DFT results

According to PBEsol on HSE06 geometries, a regular Si-Si bond with added 2 H (charge 0; 1.3 Å into the Si from the interface; nearest its centre are Si at 0.7 Å, Si at 1.7 Å and O at 1.9 Å) in a stack of Si(001) with an overlayer of SiO2 (model 2) (remark: atoms' shifts narrowly missed their lab check; one small model of the interface; atoms move off their sites; the named bond stays whole, and another breaks) has an initial-state Si 2p binding energy shift due to the defect, for a single atom 5.2 Å from the defect centre of -0.08 eV and an initial-state O 1s binding energy shift due to the defect, for a single atom 5.4 Å from the defect centre of -0.02 eV.